Computed values

r²SCAN+rVV10 predicts that RuCp2 adsorbed on AlN(10-10), with one F on each top Al and one H on each top N (undissociated, 1.08 molecules/nm²) has a shortest nonbonded C···H distance between adsorbate C and surface H of 2.42 angstrom and a largest C-C bond length change upon adsorption of 0.011 angstrom.